Simulation summary

| Compound | Space group | Case | Method | Remark | Shortest distance from La to the nearest La [Å] | Shortest distance from La to the nearest Si [Å] | Shortest distance from Si to the nearest Si [Å] |
|---|---|---|---|---|---|---|---|
| LaSi2 | I41/amd | randomly placed Si vacancies, 6.2 per 100 lattice sites, or 9% of the Si sites | PBEsol | from only one cell | 4.02 | 3.05 | 2.32 |